formula & space group & system & functional & Pd–neighbour distance averaged over the 12 closest atoms [Å] \\
\hline
Ta5VPdAu & No. 25 & (3,3) superlattice & DFT-r2SCAN & 2.869 \\
Co2Cu3Pd3 & No. 59 & (2,2) superlattice & DFT-r2SCAN & 2.681 \\
MoNi3Cu2Pd2 & No. 25 & (1,1) superlattice & DFT-r2SCAN & 2.629 \\
Fe2Ni5Pd5 & Pmmm & 1 + 1 superlattice & DFT-r2SCAN & 2.635 \\